Relaxed structures from a DFT study of As on Si's site at the Si core of the Frank partial of vacancy type in SiC (P63mc)

They can include metastable forms and reference structures, such as a clean host or a free molecule. Learned potentials proposed many of the starting structures, and made any amorphous part.

The defect in the perfect supercell (AsC384Si383), relaxed in r2SCAN:
768
Lattice="15.992 -20.1532 0 15.992 20.1532 0 0 0 12.3107" pbc="T T T"
C 15.992 -18.262 0
C 17.768 -15.739 0.002
Si 15.991 -15.112 0.001
C 10.661 -13.227 0
C 15.992 -13.227 0
C 21.323 -13.227 0.001
Si 14.215 -12.595 0
Si 19.546 -12.595 0
C 8.886 -10.702 -0.001
C 14.216 -10.701 -0.001
Si 10.663 -10.078 -0.001
Si 15.993 -10.077 -0.001
Si 21.323 -10.077 -0.001
C 10.662 -8.189 0
C 15.992 -8.189 0
C 21.323 -8.189 0
Si 7.11 -7.56 0.001
Si 12.439 -7.558 0.001
Si 17.769 -7.558 0
Si 23.099 -7.558 0
C 7.108 -5.664 0.003
C 12.438 -5.663 0.002
C 17.768 -5.663 0.001
C 23.098 -5.664 0.001
Si 5.335 -5.043 0
Si 10.662 -5.04 0.002
Si 15.992 -5.039 0.001
Si 21.321 -5.039 0.001
Si 26.649 -5.041 0.001
C 5.335 -3.153 0.002
C 10.662 -3.151 0.002
C 15.992 -3.151 0.001
C 21.322 -3.151 0
Si 8.888 -2.52 0.001
Si 14.216 -2.52 0.001
Si 19.545 -2.52 0
C 14.216 -0.625 -0.001
Si 10.665 -0.001 -0.001
Si 15.993 -0.002 -0.001
C 5.332 1.888 0
C 10.662 1.887 0
C 15.992 1.887 0
C 21.323 1.887 -0.001
C 26.653 1.888 -0.001
Si 7.111 2.52 0
Si 12.44 2.518 0
Si 17.769 2.518 0
Si 23.098 2.519 -0.001
C 7.107 4.414 0.002
C 12.438 4.413 0.002
C 17.768 4.413 0.001
C 23.099 4.413 0.001
C 28.429 4.414 0.002
Si 5.331 5.039 0.001
Si 10.661 5.037 0.001
Si 15.992 5.035 0.001
Si 21.322 5.036 0.001
Si 26.651 5.038 0.001
C 10.661 6.925 0
C 15.992 6.925 0
C 21.323 6.925 0
Si 8.885 7.557 0
Si 14.215 7.554 0
Si 19.546 7.555 0
Si 24.876 7.557 0
C 10.661 11.963 -0.001
C 15.992 11.963 -0.001
C 21.324 11.963 0
Si 12.436 12.592 -0.001
Si 17.77 12.585 -0.001
C 12.436 14.489 0.002
C 17.768 14.487 0.003
Si 15.099 -17.629 1.539
C 15.102 -15.739 1.541
Si 13.324 -15.113 1.54
Si 18.657 -15.113 1.541
C 13.327 -13.227 1.539
C 18.657 -13.227 1.539
Si 11.549 -12.596 1.539
Si 16.881 -12.594 1.539
C 11.551 -10.702 1.538
C 16.881 -10.701 1.538
C 22.212 -10.702 1.537
Si 7.998 -10.079 1.538
Si 13.328 -10.077 1.538
Si 18.658 -10.077 1.538
C 7.997 -8.19 1.539
C 13.327 -8.189 1.539
C 18.657 -8.189 1.539
C 23.988 -8.189 1.538
Si 9.775 -7.559 1.54
Si 15.104 -7.558 1.539
Si 20.434 -7.558 1.539
Si 25.763 -7.559 1.538
C 9.773 -5.664 1.541
C 15.103 -5.663 1.54
C 20.433 -5.663 1.54
C 25.763 -5.664 1.54
Si 7.998 -5.04 1.542
Si 13.327 -5.039 1.541
Si 18.656 -5.039 1.54
Si 23.985 -5.04 1.54
C 2.706 -3.167 1.542
C 7.998 -3.151 1.541
C 13.327 -3.151 1.54
C 18.657 -3.151 1.539
C 23.987 -3.151 1.538
C 29.316 -3.151 1.538
Si 6.227 -2.518 1.54
Si 11.552 -2.52 1.54
Si 16.881 -2.52 1.539
Si 22.209 -2.52 1.538
Si 27.532 -2.519 1.538
C 0.891 -0.585 1.535
C 6.222 -0.625 1.537
C 11.552 -0.625 1.538
C 16.881 -0.625 1.538
C 22.212 -0.625 1.537
C 27.543 -0.625 1.536
Si 2.695 0.016 1.536
Si 8.002 0 1.538
Si 13.329 -0.002 1.538
Si 18.658 -0.002 1.538
Si 23.987 -0.001 1.537
Si 29.313 0.006 1.536
C 2.666 1.891 1.539
C 7.997 1.888 1.539
C 13.327 1.887 1.539
C 18.657 1.887 1.538
C 23.988 1.888 1.538
C 29.318 1.889 1.538
Si 4.448 2.524 1.539
Si 9.775 2.519 1.539
Si 15.104 2.518 1.539
Si 20.434 2.518 1.538
Si 25.763 2.52 1.538
C 4.441 4.415 1.541
C 9.772 4.413 1.541
C 15.103 4.413 1.54
C 20.433 4.413 1.54
C 25.764 4.413 1.54
Si 7.997 5.038 1.54
Si 13.326 5.036 1.54
Si 18.657 5.036 1.54
Si 23.986 5.037 1.54
C 7.996 6.926 1.539
C 13.327 6.925 1.539
C 18.657 6.925 1.539
C 23.988 6.926 1.539
Si 6.22 7.558 1.539
Si 11.55 7.555 1.539
Si 16.881 7.554 1.539
Si 22.211 7.555 1.539
C 11.55 9.451 1.537
C 16.882 9.45 1.537
C 22.212 9.451 1.538
Si 7.996 10.075 1.538
Si 13.326 10.072 1.537
Si 18.659 10.07 1.538
C 13.326 11.963 1.538
C 18.659 11.963 1.539
Si 15.101 12.585 1.539
Si 20.438 12.588 1.54
C 15.1 14.487 1.542
C 20.438 14.488 1.542
Si 13.319 15.109 1.541
Si 18.664 15.079 1.542
As 16.881 17.631 1.538
Si 15.979 -20.137 3.098
C 15.992 -18.261 3.077
Si 17.771 -17.629 3.081
C 17.768 -15.739 3.08
Si 15.991 -15.112 3.08
C 10.661 -13.227 3.078
C 15.992 -13.226 3.078
C 21.323 -13.227 3.078
Si 14.215 -12.595 3.078
Si 19.546 -12.595 3.078
C 8.886 -10.702 3.076
C 14.216 -10.701 3.076
C 19.547 -10.701 3.076
Si 10.663 -10.078 3.077
Si 15.993 -10.077 3.077
Si 21.323 -10.077 3.076
C 10.662 -8.189 3.078
C 15.992 -8.189 3.078
C 21.323 -8.189 3.077
Si 7.11 -7.56 3.079
Si 12.439 -7.558 3.078
Si 17.769 -7.558 3.078
Si 23.099 -7.558 3.077
C 7.108 -5.664 3.081
C 12.438 -5.663 3.08
C 17.768 -5.663 3.079
C 23.098 -5.664 3.079
Si 5.335 -5.043 3.083
Si 10.662 -5.04 3.08
Si 15.992 -5.039 3.079
Si 21.321 -5.039 3.079
Si 26.649 -5.041 3.079
C 5.336 -3.153 3.08
C 10.662 -3.151 3.079
C 15.992 -3.151 3.078
C 21.322 -3.151 3.077
C 26.652 -3.151 3.077
Si 3.576 -2.513 3.101
Si 8.888 -2.52 3.079
Si 14.216 -2.52 3.078
Si 19.545 -2.52 3.077
Si 24.873 -2.52 3.077
C 3.557 -0.625 3.076
C 8.887 -0.625 3.077
C 14.216 -0.625 3.077
C 19.547 -0.625 3.076
C 24.877 -0.625 3.075
C 30.207 -0.625 3.074
Si 5.341 0.003 3.077
Si 10.665 -0.001 3.077
Si 15.993 -0.002 3.077
Si 21.323 -0.001 3.076
Si 26.651 0.001 3.075
C 5.332 1.888 3.078
C 10.662 1.887 3.078
C 15.992 1.887 3.078
C 21.323 1.887 3.077
C 26.653 1.888 3.077
Si 7.111 2.52 3.079
Si 12.44 2.518 3.078
Si 17.769 2.518 3.078
Si 23.098 2.519 3.077
Si 28.427 2.522 3.078
C 7.107 4.414 3.08
C 12.438 4.413 3.079
C 17.768 4.413 3.079
C 23.099 4.413 3.079
C 28.429 4.414 3.079
Si 5.331 5.039 3.08
Si 10.661 5.037 3.079
Si 15.992 5.035 3.079
Si 21.322 5.036 3.079
Si 26.651 5.038 3.079
C 10.661 6.925 3.078
C 15.992 6.925 3.078
C 21.323 6.925 3.078
Si 8.885 7.557 3.078
Si 14.215 7.554 3.078
Si 19.546 7.554 3.078
Si 24.876 7.557 3.078
C 8.885 9.451 3.076
C 14.216 9.45 3.076
C 19.547 9.45 3.076
Si 10.661 10.074 3.076
Si 15.992 10.07 3.077
Si 21.325 10.072 3.077
C 10.661 11.963 3.077
C 15.992 11.962 3.078
C 21.324 11.963 3.079
Si 12.436 12.592 3.078
Si 17.77 12.585 3.08
C 12.436 14.489 3.08
C 17.768 14.487 3.082
Si 15.987 15.079 3.086
C 15.972 16.985 3.111
Si 14.184 17.64 3.082
Si 15.1 -17.629 4.62
C 15.102 -15.738 4.619
Si 13.324 -15.113 4.618
Si 18.658 -15.113 4.619
C 13.327 -13.227 4.617
C 18.657 -13.227 4.617
Si 11.549 -12.595 4.617
Si 16.881 -12.595 4.617
C 11.551 -10.701 4.615
C 16.881 -10.701 4.615
C 22.212 -10.702 4.615
Si 7.998 -10.079 4.616
Si 13.328 -10.077 4.616
Si 18.658 -10.077 4.615
C 7.997 -8.19 4.617
C 13.327 -8.189 4.617
C 18.657 -8.189 4.616
C 23.988 -8.189 4.616
Si 9.774 -7.559 4.617
Si 15.104 -7.558 4.617
Si 20.434 -7.558 4.616
Si 25.763 -7.559 4.616
C 9.773 -5.664 4.619
C 15.103 -5.663 4.618
C 20.433 -5.663 4.618
C 25.763 -5.664 4.618
Si 7.998 -5.04 4.62
Si 13.327 -5.039 4.618
Si 18.656 -5.039 4.617
Si 23.985 -5.04 4.617
C 2.666 -3.151 4.619
C 7.998 -3.151 4.619
C 13.327 -3.151 4.617
C 18.657 -3.151 4.617
C 23.987 -3.151 4.616
C 29.316 -3.153 4.619
Si 6.227 -2.519 4.621
Si 11.552 -2.52 4.618
Si 16.881 -2.52 4.617
Si 22.209 -2.52 4.616
Si 27.534 -2.519 4.617
C 0.891 -0.625 4.614
C 6.222 -0.625 4.615
C 11.551 -0.625 4.616
C 16.881 -0.625 4.615
C 22.212 -0.625 4.614
C 27.542 -0.625 4.613
Si 2.67 0.006 4.618
Si 8.001 0 4.616
Si 13.329 -0.002 4.616
Si 18.658 -0.002 4.615
Si 23.987 -0.001 4.614
Si 29.314 0.003 4.618
C 2.666 1.889 4.617
C 7.997 1.888 4.617
C 13.327 1.887 4.617
C 18.657 1.887 4.616
C 23.988 1.887 4.615
C 29.318 1.888 4.615
Si 4.445 2.522 4.618
Si 9.775 2.519 4.617
Si 15.104 2.518 4.617
Si 20.434 2.518 4.616
Si 25.763 2.52 4.616
C 4.441 4.414 4.619
C 9.772 4.413 4.618
C 15.103 4.413 4.618
C 20.433 4.413 4.618
C 25.764 4.413 4.618
Si 7.996 5.038 4.618
Si 13.326 5.036 4.618
Si 18.657 5.036 4.618
Si 23.986 5.037 4.618
C 7.996 6.926 4.617
C 13.327 6.925 4.617
C 18.657 6.925 4.617
C 23.988 6.926 4.617
Si 6.22 7.558 4.617
Si 11.55 7.555 4.617
Si 16.881 7.554 4.617
Si 22.211 7.556 4.617
C 11.55 9.451 4.615
C 16.882 9.45 4.615
C 22.212 9.451 4.615
Si 7.996 10.075 4.615
Si 13.326 10.072 4.615
Si 18.659 10.071 4.616
C 13.326 11.963 4.616
C 18.658 11.963 4.618
Si 15.101 12.587 4.619
Si 20.436 12.592 4.618
C 15.1 14.487 4.623
C 20.433 14.489 4.62
Si 13.32 15.109 4.62
Si 18.66 15.109 4.623
Si 16.891 17.64 4.644
Si 15.99 -20.15 6.157
C 15.992 -18.264 6.155
Si 17.769 -17.631 6.157
C 17.768 -15.739 6.157
Si 15.991 -15.113 6.157
C 10.661 -13.227 6.156
C 15.992 -13.226 6.156
C 21.323 -13.227 6.156
Si 14.215 -12.595 6.155
Si 19.546 -12.595 6.156
C 8.886 -10.702 6.154
C 14.216 -10.701 6.154
C 19.547 -10.701 6.154
Si 10.663 -10.078 6.154
Si 15.993 -10.077 6.154
Si 21.323 -10.077 6.154
C 10.662 -8.189 6.156
C 15.992 -8.189 6.155
C 21.323 -8.189 6.155
Si 7.109 -7.559 6.156
Si 12.439 -7.558 6.156
Si 17.769 -7.558 6.155
Si 23.099 -7.558 6.155
C 7.107 -5.664 6.158
C 12.438 -5.663 6.157
C 17.768 -5.663 6.157
C 23.098 -5.664 6.156
Si 5.333 -5.041 6.159
Si 10.662 -5.04 6.158
Si 15.992 -5.039 6.157
Si 21.321 -5.039 6.156
Si 26.649 -5.041 6.157
C 5.332 -3.151 6.157
C 10.663 -3.151 6.157
C 15.992 -3.151 6.156
C 21.322 -3.151 6.155
C 26.652 -3.152 6.155
Si 3.56 -2.519 6.161
Si 8.888 -2.52 6.157
Si 14.216 -2.52 6.156
Si 19.545 -2.52 6.155
Si 24.873 -2.52 6.154
C 3.556 -0.625 6.153
C 8.886 -0.625 6.154
C 14.216 -0.625 6.154
C 19.547 -0.625 6.154
C 24.877 -0.625 6.153
C 30.208 -0.625 6.152
Si 5.335 0.001 6.155
Si 10.665 -0.001 6.155
Si 15.993 -0.002 6.154
Si 21.323 -0.001 6.154
Si 26.651 0 6.154
C 5.332 1.888 6.156
C 10.662 1.887 6.156
C 15.992 1.887 6.155
C 21.323 1.887 6.155
C 26.653 1.888 6.154
Si 7.11 2.52 6.156
Si 12.439 2.518 6.156
Si 17.769 2.518 6.155
Si 23.098 2.519 6.155
Si 28.427 2.521 6.155
C 7.107 4.413 6.157
C 12.438 4.413 6.157
C 17.768 4.413 6.157
C 23.099 4.413 6.156
C 28.429 4.414 6.157
Si 5.331 5.039 6.157
Si 10.661 5.037 6.157
Si 15.992 5.036 6.156
Si 21.322 5.036 6.156
Si 26.651 5.038 6.156
C 10.661 6.925 6.156
C 15.992 6.925 6.156
C 21.323 6.925 6.156
Si 8.885 7.557 6.155
Si 14.215 7.555 6.155
Si 19.546 7.555 6.155
Si 24.876 7.557 6.155
C 8.885 9.451 6.154
C 14.216 9.45 6.154
C 19.547 9.45 6.154
Si 10.661 10.074 6.154
Si 15.993 10.071 6.154
Si 21.324 10.073 6.154
C 10.661 11.963 6.155
C 15.992 11.963 6.156
C 21.323 11.963 6.156
Si 12.436 12.592 6.156
Si 17.769 12.591 6.157
C 12.436 14.489 6.158
C 17.767 14.489 6.159
Si 15.991 15.109 6.161
C 15.989 17 6.157
Si 14.211 17.635 6.157
Si 15.101 -17.631 7.694
C 15.102 -15.739 7.696
Si 13.325 -15.114 7.695
Si 18.658 -15.113 7.696
C 13.327 -13.227 7.694
C 18.657 -13.227 7.695
Si 11.55 -12.596 7.694
Si 16.881 -12.595 7.694
C 11.551 -10.702 7.693
C 16.881 -10.701 7.693
C 22.212 -10.702 7.693
Si 7.998 -10.079 7.693
Si 13.328 -10.077 7.693
Si 18.658 -10.077 7.693
C 7.997 -8.189 7.695
C 13.327 -8.189 7.694
C 18.657 -8.189 7.694
C 23.988 -8.189 7.694
Si 9.774 -7.558 7.695
Si 15.104 -7.558 7.695
Si 20.434 -7.558 7.694
Si 25.763 -7.559 7.694
C 9.773 -5.664 7.697
C 15.103 -5.663 7.696
C 20.433 -5.663 7.695
C 25.763 -5.664 7.695
Si 7.997 -5.04 7.697
Si 13.327 -5.039 7.696
Si 18.656 -5.039 7.695
Si 23.985 -5.04 7.695
C 2.665 -3.151 7.695
C 7.997 -3.151 7.696
C 13.327 -3.151 7.695
C 18.657 -3.151 7.694
C 23.987 -3.151 7.693
C 29.317 -3.152 7.693
Si 6.224 -2.519 7.695
Si 11.552 -2.52 7.695
Si 16.881 -2.52 7.694
Si 22.209 -2.52 7.693
Si 27.538 -2.519 7.693
C 0.891 -0.625 7.691
C 6.221 -0.625 7.692
C 11.552 -0.625 7.693
C 16.881 -0.625 7.693
C 22.212 -0.625 7.692
C 27.542 -0.625 7.691
Si 2.668 0.002 7.692
Si 8 0 7.693
Si 13.329 -0.002 7.693
Si 18.658 -0.002 7.693
Si 23.987 -0.001 7.692
Si 29.316 0.001 7.691
C 2.666 1.888 7.694
C 7.997 1.887 7.695
C 13.327 1.887 7.694
C 18.657 1.887 7.694
C 23.988 1.887 7.693
C 29.318 1.888 7.693
Si 4.444 2.521 7.695
Si 9.775 2.519 7.695
Si 15.104 2.518 7.694
Si 20.434 2.518 7.694
Si 25.763 2.52 7.693
C 4.441 4.414 7.696
C 9.772 4.413 7.696
C 15.103 4.413 7.696
C 20.433 4.413 7.695
C 25.764 4.413 7.695
Si 7.996 5.038 7.696
Si 13.326 5.036 7.695
Si 18.657 5.036 7.695
Si 23.986 5.037 7.695
C 7.996 6.926 7.695
C 13.327 6.925 7.695
C 18.657 6.925 7.694
C 23.988 6.926 7.694
Si 6.22 7.558 7.694
Si 11.55 7.556 7.694
Si 16.881 7.554 7.694
Si 22.211 7.556 7.694
C 11.55 9.451 7.693
C 16.882 9.45 7.692
C 22.212 9.451 7.693
Si 7.996 10.075 7.693
Si 13.327 10.073 7.693
Si 18.659 10.072 7.693
C 13.326 11.963 7.694
C 18.658 11.963 7.695
Si 15.102 12.591 7.694
Si 20.436 12.593 7.695
C 15.101 14.488 7.697
C 20.433 14.489 7.697
Si 13.323 15.112 7.696
Si 18.659 15.111 7.697
Si 16.883 17.634 7.694
Si 15.99 -20.15 9.225
C 15.992 -18.265 9.232
Si 17.769 -17.631 9.232
C 17.768 -15.739 9.235
Si 15.991 -15.113 9.234
C 10.661 -13.227 9.233
C 15.992 -13.227 9.233
C 21.323 -13.227 9.233
Si 14.215 -12.595 9.233
Si 19.546 -12.595 9.233
C 8.886 -10.702 9.232
C 14.216 -10.701 9.232
C 19.547 -10.701 9.232
Si 10.663 -10.078 9.232
Si 15.993 -10.077 9.232
Si 21.323 -10.077 9.232
C 10.662 -8.189 9.233
C 15.992 -8.189 9.233
C 21.323 -8.189 9.233
Si 7.109 -7.559 9.234
Si 12.439 -7.558 9.233
Si 17.769 -7.558 9.233
Si 23.099 -7.558 9.233
C 7.107 -5.664 9.236
C 12.438 -5.663 9.235
C 17.768 -5.663 9.234
C 23.098 -5.664 9.234
Si 5.332 -5.041 9.235
Si 10.662 -5.04 9.235
Si 15.992 -5.039 9.234
Si 21.321 -5.039 9.234
Si 26.649 -5.041 9.234
C 5.332 -3.151 9.235
C 10.662 -3.151 9.235
C 15.992 -3.151 9.234
C 21.322 -3.151 9.233
C 26.651 -3.152 9.231
Si 3.56 -2.518 9.229
Si 8.888 -2.52 9.234
Si 14.216 -2.52 9.234
Si 19.545 -2.52 9.233
Si 24.873 -2.52 9.232
C 3.556 -0.625 9.23
C 8.886 -0.625 9.232
C 14.216 -0.625 9.232
C 19.547 -0.625 9.232
C 24.877 -0.625 9.23
C 30.208 -0.625 9.229
Si 5.335 0.001 9.23
Si 10.664 -0.001 9.232
Si 15.993 -0.002 9.232
Si 21.323 -0.001 9.231
Si 26.651 0 9.229
C 5.332 1.888 9.233
C 10.662 1.887 9.233
C 15.992 1.887 9.233
C 21.323 1.887 9.232
C 26.653 1.888 9.232
Si 7.11 2.52 9.233
Si 12.439 2.518 9.233
Si 17.769 2.518 9.233
Si 23.098 2.519 9.232
Si 28.427 2.521 9.232
C 7.107 4.413 9.235
C 12.438 4.413 9.235
C 17.768 4.413 9.234
C 23.099 4.413 9.234
C 28.429 4.414 9.235
Si 5.331 5.039 9.234
Si 10.661 5.037 9.234
Si 15.992 5.036 9.234
Si 21.322 5.036 9.234
Si 26.651 5.038 9.234
C 10.661 6.925 9.233
C 15.992 6.925 9.233
C 21.323 6.925 9.233
Si 8.885 7.557 9.233
Si 14.215 7.555 9.233
Si 19.546 7.555 9.233
Si 24.876 7.557 9.233
C 8.885 9.451 9.232
C 14.216 9.45 9.231
C 19.547 9.451 9.231
Si 10.661 10.074 9.231
Si 15.993 10.071 9.231
Si 21.324 10.073 9.232
C 10.661 11.963 9.232
C 15.992 11.963 9.232
C 21.323 11.964 9.233
Si 12.436 12.593 9.232
Si 17.769 12.591 9.233
C 12.436 14.489 9.234
C 17.767 14.489 9.236
Si 15.991 15.109 9.232
C 15.988 17 9.231
Si 14.211 17.635 9.229
Si 16.89 17.64 10.744
Si 15.1 -17.629 10.768
C 15.102 -15.739 10.774
Si 13.324 -15.113 10.773
Si 18.658 -15.113 10.773
C 13.327 -13.227 10.772
C 18.657 -13.227 10.772
Si 11.549 -12.596 10.772
Si 16.881 -12.595 10.772
C 11.551 -10.702 10.771
C 16.881 -10.701 10.771
C 22.212 -10.702 10.771
Si 7.998 -10.079 10.771
Si 13.328 -10.077 10.771
Si 18.658 -10.077 10.771
C 7.997 -8.19 10.772
C 13.327 -8.189 10.772
C 18.657 -8.189 10.772
C 23.988 -8.189 10.771
Si 9.774 -7.559 10.773
Si 15.104 -7.558 10.772
Si 20.434 -7.558 10.772
Si 25.763 -7.559 10.771
C 9.773 -5.664 10.774
C 15.103 -5.663 10.773
C 20.433 -5.663 10.773
C 25.763 -5.664 10.773
Si 7.998 -5.04 10.774
Si 13.327 -5.039 10.774
Si 18.656 -5.039 10.773
Si 23.985 -5.04 10.773
C 2.666 -3.151 10.773
C 7.998 -3.151 10.774
C 13.327 -3.151 10.773
C 18.657 -3.151 10.772
C 23.987 -3.151 10.771
C 29.315 -3.153 10.768
Si 6.226 -2.519 10.77
Si 11.552 -2.52 10.773
Si 16.881 -2.52 10.772
Si 22.209 -2.52 10.771
Si 27.534 -2.519 10.768
C 0.891 -0.625 10.767
C 6.222 -0.625 10.77
C 11.551 -0.625 10.771
C 16.881 -0.625 10.771
C 22.212 -0.625 10.77
C 27.542 -0.625 10.768
Si 2.67 0.006 10.765
Si 8.001 0 10.77
Si 13.329 -0.002 10.771
Si 18.658 -0.002 10.771
Si 23.987 -0.001 10.769
Si 29.314 0.003 10.764
C 2.666 1.889 10.771
C 7.997 1.888 10.772
C 13.327 1.887 10.772
C 18.657 1.887 10.771
C 23.988 1.888 10.771
C 29.318 1.888 10.771
Si 4.445 2.522 10.771
Si 9.775 2.519 10.772
Si 15.104 2.518 10.772
Si 20.434 2.518 10.771
Si 25.763 2.52 10.771
C 4.441 4.414 10.774
C 9.772 4.413 10.774
C 15.103 4.413 10.773
C 20.433 4.413 10.773
C 25.764 4.413 10.773
Si 7.996 5.038 10.773
Si 13.326 5.036 10.773
Si 18.657 5.036 10.773
Si 23.986 5.037 10.773
C 7.996 6.926 10.772
C 13.327 6.925 10.772
C 18.657 6.925 10.772
C 23.988 6.926 10.772
Si 6.22 7.558 10.772
Si 11.55 7.555 10.772
Si 16.881 7.554 10.772
Si 22.211 7.556 10.772
C 11.55 9.451 10.77
C 16.882 9.45 10.77
C 22.212 9.451 10.77
Si 7.996 10.075 10.771
Si 13.326 10.072 10.77
Si 18.659 10.071 10.77
C 13.326 11.963 10.771
C 18.658 11.963 10.771
Si 15.101 12.587 10.769
Si 20.436 12.592 10.772
C 15.099 14.487 10.771
C 20.433 14.489 10.775
Si 13.32 15.11 10.772
Si 18.66 15.109 10.771
Si 15.979 -20.137 12.284
Si 17.771 -17.629 12.308
C 19.547 -10.701 12.309
C 26.652 -3.151 12.309
Si 3.576 -2.513 12.289
Si 24.873 -2.52 12.309
C 3.557 -0.625 12.306
C 8.887 -0.625 12.309
C 19.547 -0.625 12.309
C 24.877 -0.625 12.308
C 30.207 -0.625 12.307
Si 5.341 0.003 12.308
Si 21.323 -0.001 12.309
Si 26.651 0.001 12.307
Si 28.427 2.522 12.309
C 8.885 9.451 12.309
C 14.216 9.45 12.309
C 19.547 9.45 12.309
Si 10.661 10.074 12.309
Si 15.992 10.07 12.309
Si 21.325 10.072 12.309
Si 15.986 15.079 12.308
C 15.97 16.986 12.277
Si 14.184 17.64 12.304
